Calculated properties

CaCu3Fe2O12Sb2 (Pn-3, #201) / r2SCAN+U / effective density of valence states at 300 K: 1.7e+20 per cm³ / distance to the next valence band of its spin: 0.00 eV / distance to the valence top of the other spin: 0.31 eV